First-principles data

r²SCAN+D3(BJ) gives the (100) surface of Cs2PdS2 (Cmc21) (7.4 Å film) a surface energy of 0.65 J/m².
HSE06+D3(BJ) gives a two-dimensional (2D) nanosheet of monoclinic HfS₂Se₂Ta (Cm, #8) (1 layer) (remark: doubtful: it includes the strain energy of another functional's geometry) a formation energy of -1.19 eV per atom.